Computed values

tetragonal Pb2ZrSnO6 (I4mm) by DFT (PBE) → effective mass of electrons 0.33 m_e
monoclinic Ta3VO10 (Pm), +1.6% equibiaxial strain in (001) by DFT (r2SCAN) (remark: doubtful) → effective mass of electrons 2.97 m_e
Ca3Mn2O7 (Cmc21), +3% uniaxial strain along [001], other dimensions held by DFT (r2SCAN) → effective mass of electrons 0.64 m_e
tetragonal BaSrTi2O6 (BST50) (P4/mmm), (001)-plane biaxial strain: +3%, cell clamped out of plane by DFT (r2SCAN) → effective mass of electrons 0.65 m_e
Ga4TeSe2S (P3m1) by r2SCAN+D4 → effective mass of electrons 0.17 m_e
tetragonal BaPbSn2O6 (P4/mmm) by revPBE+D3 → effective mass of electrons 0.21 m_e
CuAu-I AlInAs2 by GLLB-SC → effective mass of electrons 0.09 m_e
Cu2ZnHfSe4 (I-42m) by DFT (PBE) (remark: doubtful) → effective mass of electrons 0.56 m_e
Sr2HfTiO6 (P4/mmm), at 6 GPa by DFT (r2SCAN) (remark: doubtful) → effective mass of electrons 0.69 m_e
tetragonal Pb2MgMoO6 (I4/m) by DFT (PBE) → effective mass of electrons 1.01 m_e
tetragonal ScSi2TaO8 (I-4m2) by DFT (LDA) → effective mass of electrons 1.58 m_e
HfO2 (Pca21), +1% biaxial strain in the (001) plane by DFT (PBE) → effective mass of electrons 1.92 m_e
fergusonite yttrium niobate by vdW-DF (remark: doubtful) → effective mass of electrons 2.09 m_e
rhombohedral GeSi7 (R3m), ε_[0001] = -1.5%, uniaxial by DFT (PBEsol) → effective mass of electrons 0.27 m_e
tetragonal YGaN2 (P-4m2), ε_[001] = -1.5%, uniaxial by DFT (PBE) → effective mass of electrons 0.21 m_e
cubic Ge2HfTiO6 (Fm-3m), lattice fixed to that of Sn2HfTiO6 by TPSS → effective mass of electrons 0.28 m_e
rhombohedral InScZnO4 (R3m), +1.6% equibiaxial strain in (11-20) by DFT (PBEsol) → effective mass of electrons 0.25 m_e
Li8HfO6 (R-3), +2% biaxial strain in the (0001) plane by DFT (PBE) → effective mass of electrons 0.63 m_e
WMoS3Se (R3m) by GFN1-xTB (tight binding) → effective mass of electrons 0.78 m_e
SnZnSi2O6 (C2/c), +2.25% biaxial strain in the (100) plane by DFT (r2SCAN) → effective mass of electrons 1.11 m_e
monoclinic Al3B5N8 (Cm), [100] axis strained by +2%, remaining dimensions unchanged by DFT (PBEsol) → effective mass of electrons 0.42 m_e
monoclinic LuAlO3 (LuAP) (C2/m), at 6 GPa by DFT (PBE) → effective mass of electrons 0.85 m_e
tetragonal Ba2InNbO6 (barium indium niobate) (P4/mmm) by DFT (PBE) (remark: doubtful: the gap is so narrow that the bands may be inverted) → effective mass of electrons 0.46 m_e
4H-silicon carbide, -0.8% equibiaxial strain in (0001) by DFT (PBEsol) → effective mass of electrons 0.35 m_e; vs experimental value: unstrained SiC (4H, P63mc): electron mass 0.4 m_e (per valley with 3 valleys, used for Richardson constant on (0001))